- B-tantalum(V) oxide [C2/c, #15], As$_{Ta}$ center: G₀W₀@r2SCAN + r2SCAN relaxation energies (remark: the host's gap is unsure; the carriers probably lie mostly on the host's atoms; not converged with the cell's size; not checked against measurements) charge-state transition level (0/2-) referenced to the VBM 3.11 eV
- monoclinic zirconium oxide [P2$_{1}$/c, #14], Pd$_{Zr}$ center, energetically preferred configuration in each charge state: DD-r2SCAN (remark: not checked against measurements) charge-state transition level (0/-) referenced to the VBM 2.61 eV, pressure coefficient of the (0/-1) transition level relative to the valence band maximum 33 meV/GPa, pressure derivative of the (0/-1) level depth below the conduction-band minimum -31 meV/GPa
- baddeleyite-type hafnium dioxide, In$_{Hf}$ center: HSE06 (remark: the host's gap may be too narrow; not checked against measurements) charge-state transition level (+/-) referenced to the VBM 0.96 eV, charge-state transition level (+/-) under the CBM 4.72 eV
- sapphire (aluminium oxide), Pt$_{Al}$ center: DD-RSH-CAM (remark: spin-orbit coupling matters here, and is left out; less sure for a partly filled d or f shell; a charge may not be stable; the host's gap may be too wide) charge-state transition level (-/2-) referenced to the VBM 7.49 eV, charge-state transition level (-/2-) under the CBM 2.49 eV, charge-state transition level (2-/3-) referenced to the VBM 7.63 eV, charge-state transition level (2-/3-) under the CBM 2.35 eV
- O on Te's site beside a vacancy of Te across the layer in free-standing monolayer 2H-MoTe$_{2}$: r2SCAN+rVV10 (remark: such values missed their lab check) charge-state transition level (2+/+) referenced to the VBM -0.44 eV, charge-state transition level (2+/+) under the CBM 1.61 eV, ε(+2/+1) vs. vacuum -5.51 eV, charge-state transition level (+/0) referenced to the VBM -0.13 eV, charge-state transition level (+/0) under the CBM 1.30 eV, ε(+1/0) vs. vacuum -5.21 eV
- β-trisilicon tetranitride, Ir$_{Si}$ center, total spin moment of 1 μB in the -2 charge state and 0 μB in the -3 charge state, with a metastable structure in the -2 charge state: HISS (remark: the spin is unsure; this method missed its lab check) charge-state transition level (2-/3-) referenced to the VBM 4.98 eV, charge-state transition level (2-/3-) under the CBM 1.65 eV
- alpha-gallia [R-3c, #167], Co$_{i}$ center: HSE06 (remark: a lower state may be missing; less sure for a partly filled d or f shell; the host's gap may be too narrow; this method missed its lab check) charge-state transition level (3+/2+) referenced to the VBM 2.07 eV, charge-state transition level (3+/2+) under the CBM 2.57 eV, charge-state transition level (2+/+) referenced to the VBM 3.70 eV, charge-state transition level (2+/+) under the CBM 0.94 eV
- Ga_Sn defect in a free-standing 1T-SnSe$_{2}$ monolayer: r2SCAN+rVV10 (remark: one charge is never the lowest in HSE06 (negative U); such values missed their lab check) charge-state transition level (+/0) referenced to the VBM 0.52 eV, charge-state transition level (+/0) under the CBM 0.58 eV, ε(+1/0) vs. vacuum -5.82 eV, charge-state transition level (0/-) referenced to the VBM 0.39 eV, charge-state transition level (0/-) under the CBM 0.72 eV, ε(0/-1) vs. vacuum -5.95 eV
- disilicon dinitride oxide [Cmc2$_{1}$, #36], Ni$_{Si}$ center, energetically preferred configuration in each charge state: DD-r2SCAN (remark: not checked against measurements) charge-state transition level (-/2-) referenced to the VBM 4.04 eV, pressure coefficient of the (-1/-2) transition level relative to the valence band maximum 33 meV/GPa, pressure derivative of the (-1/-2) level depth below the conduction-band minimum 30 meV/GPa
- ferroelectric lithium metatantalate [R3c, #161], Mg$_{Ta}$ center: HSE06 (remark: the host's gap is unsure) charge-state transition level (+/0) referenced to the VBM 1.34 eV, charge-state transition level (+/0) under the CBM 4.15 eV
- 4H-carborundum [P6$_{3}$mc, #186], (Cl$_{C}$–F$_{i}$) defect complex, energetically preferred configuration in each charge state: r2SCAN (remark: its two charges lie on unlike sites or axes; not checked against measurements) charge-state transition level (2+/+) referenced to the VBM 1.74 eV, pressure coefficient of the (+2/+1) transition level relative to the valence band maximum 9 meV/GPa, pressure derivative of the (+2/+1) level depth below the conduction-band minimum -7 meV/GPa
- cubic boron nitride, Co$_{B}$ center, energetically preferred configuration in each charge state: HSE06 (remark: the spin is unsure; not checked against measurements) charge-state transition level (+/0) referenced to the VBM 1.02 eV, pressure coefficient of the (+1/0) transition level relative to the valence band maximum 5 meV/GPa, pressure derivative of the (+1/0) level depth below the conduction-band minimum -2 meV/GPa
- wurtzite aluminium nitride, (B$_{Al}$–N$_{i}$) defect complex, energetically preferred configuration in each charge state: HSE06 (remark: not checked against measurements) charge-state transition level (0/-) referenced to the VBM 2.72 eV, pressure coefficient of the (0/-1) transition level relative to the valence band maximum 3 meV/GPa, pressure derivative of the (0/-1) level depth below the conduction-band minimum 41 meV/GPa
- ordered Hf$_{0.5}$Zr$_{0.5}$O$_{2}$ [Cmmm, #65], Na$_{Zr}$ center: HSE06 (remark: the host's gap may be too narrow) charge-state transition level (+/0) referenced to the VBM 0.53 eV, charge-state transition level (+/0) under the CBM 4.79 eV, charge-state transition level (0/3-) referenced to the VBM 1.06 eV, charge-state transition level (0/3-) under the CBM 4.25 eV
- N on O's site in amorphous In-Ga-Zn oxide (In:Ga:Zn = 3:1:2), at an O site originally bonded to Ga at 1.80 Å, In at 2.07 Å, In at 2.24 Å: HSE06 (remark: a learned potential made the glass; not checked against measurements, and a related check on crystals missed; one site in one model) charge-state transition level (+/-) referenced to the VBM 1.91 eV
- Co on Pt's site in free-standing monolayer 1T-PtS2: r2SCAN+rVV10 (remark: such values missed their lab check) charge-state transition level (+/0) referenced to the VBM -0.35 eV, charge-state transition level (+/0) under the CBM 2.41 eV, ε(+1/0) vs. vacuum -7.03 eV, charge-state transition level (0/-) referenced to the VBM 0.95 eV, charge-state transition level (0/-) under the CBM 1.11 eV, ε(0/-1) vs. vacuum -5.73 eV
- substitutional defect H_Se in an unsupported GaSe sheet one monolayer thick: dielectric-dependent range-separated hybrid r2SCAN (remark: such values missed their lab check) charge-state transition level (+/0) referenced to the VBM 1.81 eV, charge-state transition level (+/0) under the CBM 1.92 eV, ε(+1/0) vs. vacuum -4.98 eV, charge-state transition level (0/-) referenced to the VBM 2.01 eV, charge-state transition level (0/-) under the CBM 1.73 eV, ε(0/-1) vs. vacuum -4.79 eV
- γ-InSe [R3m], Cl on Se's site, on the 3a site with 3 In neighbours at a mean 2.65 Å: HSE06 + a hydrogenic model with r2SCAN's band mass (remark: this method missed its lab check) charge-state transition level (+/0) referenced to the VBM 1.14 eV, charge-state transition level (+/0) under the CBM 0.02 eV
- zinc-blende Ge$_{0.5}$Si$_{0.5}$, Ru$_{Ge}$ center: HSE06 (remark: less sure for a partly filled d or f shell) charge-state transition level (0/-) referenced to the VBM 0.91 eV, charge-state transition level (0/-) under the CBM 0.18 eV
- substitutional Hf on the W site in freestanding 2H-WS$_{2}$ monolayer: r2SCAN+rVV10 (remark: depends on the cell's size; such values missed their lab check) charge-state transition level (+/0) referenced to the VBM -0.19 eV, charge-state transition level (+/0) under the CBM 2.17 eV, ε(+1/0) vs. vacuum -6.14 eV
- ZnInGaO4 [R3m], Ag on Zn's site: G₀W₀@r2SCAN + r2SCAN relaxation energies (remark: less sure for a partly filled d or f shell; the host's gap may be too narrow; not converged with the cell's size; not checked against measurements) charge-state transition level (+/0) referenced to the VBM 1.40 eV, charge-state transition level (0/-) referenced to the VBM 2.56 eV
- NH$_{2}$ at an sulfur site in freestanding monolayer 2H-MoS$_{2}$: HSE06 (remark: such values missed their lab check) charge-state transition level (+/0) referenced to the VBM 0.86 eV, charge-state transition level (+/0) under the CBM 1.36 eV, ε(+1/0) vs. vacuum -5.52 eV
- additional ruthenium atom in the amorphous Ta$_{2}$O$_{5}$ matrix, averaged over the lowest-energy site in each cell: PBEsol on r2SCAN geometries (remark: not checked against measurements; a learned potential made the glass) charge-state transition level (4+/3+) referenced to the VBM 1.17 eV, charge-state transition level (3+/2+) referenced to the VBM 1.65 eV, charge-state transition level (2+/0) referenced to the VBM 2.16 eV
- an adatom of Au on free-standing monolayer 2H-WTe2: r2SCAN+rVV10 + SOC (remark: such values missed their lab check) charge-state transition level (+/0) referenced to the VBM -0.21 eV, charge-state transition level (+/0) under the CBM 1.06 eV, ε(+1/0) vs. vacuum -4.79 eV, charge-state transition level (0/-) referenced to the VBM 0.73 eV, charge-state transition level (0/-) under the CBM 0.13 eV, ε(0/-1) vs. vacuum -3.86 eV